First-principles data

Compound	System	Method	Remark	Initial-state Zn 1s core-level binding energy shift relative to the Zn average in the defect-free film [eV]	Initial-state Zn 1s core-level binding energy shift relative to the same atom in the defect-free structure [eV]
am-InGaZnO$_{4}$	Zn atom (bonded to 5 O; to 4 O without the defect; 2.32 Å from the defect) at interstitial H (charge +1; as a hydroxyl; nearest metals Zn at 2.3 Å, Zn at 2.3 Å, Zn at 2.5 Å, In at 2.6 Å and Ga at 2.9 Å)	r2SCAN meta-GGA	not checked against measurements; a learned potential made the glass; without the cell's charged background, about 0.2 eV higher per unit of positive charge; with the core hole its sign may differ	0.19	0.43